| Formula | System | Functional | Remark | Excess normal force per unit width per face along the 5.22 Å cell edge (positive in tension) [N/m] | Half the slab's total excess 2D stress perpendicular to the 5.22 Å lattice vector (tensile positive) [N/m] | abs. excess shear stress (per face, along the 5.22 Å cell axis) [N/m] |
|---|---|---|---|---|---|---|
| freestanding HfO₂ membrane with (011) faces and 4 cation layers, derived from the polar oIII polymorph (Pca2_1) | polar axis ∥ c, adsorbate-free | r2SCAN+rVV10 | not checked against measurements; includes the effect of the field from its faces' net charge; it may have no barrier to the lower form; only metastable | -1.16 | 4.77 | 1.48 |